Formula, Symmetry, System, Theory, Remark, Result
Sc4GeS2, Cmcm, "(100) slab, outermost layer Sc4GeS2, subsurface Sc4GeS2", r²SCAN, -, WF 3.38 eV
zinc-blende gallium phosphide, F-43m, substitutional zinc impurity at the gallium site complexed with a missing phosphorus atom, HSE, shallow levels aren't counted, highest stable charge state 2 e; lowest stable net charge -2 e
silver copper vanadium oxide (AgCu3V4O12), Im-3, "(100) slab, outermost layer half a plane of V, subsurface 4 O", r²SCAN, -, surface formation energy 0.98 J m-2
cadmium tin fluoride (CdSnF6), R-3, cadmium antisite on the tin site, r2SCAN with HSE06 band edges, further charges may be stable, (-/2-) level relative to the valence band maximum 4.21 eV; (-/2-) level's depth below the conduction band minimum 2.04 eV
InBiTeS2, P21/m, sulfur antisite on the tellurium site, DD-RSH-CAM, further charges may be stable, (2+/0) level relative to the valence band maximum 0.50 eV; (2+/0) level's depth below the conduction band minimum 1.13 eV
ordered BeGeAs1.5P0.5, C2, missing germanium atom, HSE, further charges may be stable, (+/0) level relative to the valence band maximum 0.19 eV; (+/0) level's depth below the conduction band minimum 1.14 eV
C4H10CoKN2O7, P2/c, -, r2SCAN+U+rVV10, -, calculated electronic band gap of a single layer 3.88 eV
Ga2GeSe, I-42d, Ga vacancy, r2SCAN with HSE06 band edges, -, (+/-) level relative to the valence band maximum 0.27 eV; (+/-) level's depth below the conduction band minimum 0.92 eV; (-/2-) level relative to the valence band maximum 1.08 eV; (-/2-) level's depth below the conduction band minimum 0.12 eV
hexagonal silver nickelate, P63/mmc, "(10-11) slab, outermost layer half a plane of Ni, subsurface O", r²SCAN, -, Δz of surface Ni (positive away from the slab center) -0.40 Å
pseudowollastonite (calcium metasilicate), C2/c, silicon self-interstitial, r2SCAN with HSE06 band edges, further charges may be stable, "E_ZPL (hole capture, initial charge 0) 4.53 eV; lattice relaxation energy for hole capture by the 0 charge state 1.64 eV; ⟨ħω⟩ (h⁺ capture, initial q = 0) 71 meV; lower limit on the Huang–Rhys factor for hole capture by a center of charge 0 22.9; classical energy barrier for hole capture by multiphonon emission at charge 0 1.28 eV; photoluminescence peak energy for radiative recombination of a valence-band hole with the defect in charge state 0 2.89 eV"
ordered Sn0.5Ge0.5O2, I41md, "germanium self-interstitial, growth conditions most conducive to defect formation", r2SCAN with HSE06 band edges, further charges may be stable, formation energy (EF = Eg/2) 0.00 eV
AgZn3GaS5, P1, "S vacancy, site 1a at 0.1 0.13 0.4", DD-RSH-CAM, further charges may be stable, (2+/0) level relative to the valence band maximum 1.44 eV; (2+/0) level's depth below the conduction band minimum 2.07 eV; (0/2-) level relative to the valence band maximum 3.13 eV; (0/2-) level's depth below the conduction band minimum 0.37 eV